Computed values

Calculations on the (10-10) surface of Zr6CO2 in P-31m (19.5 Å film) with r2SCAN+rVV10 yield a computed band gap of 0.00 eV.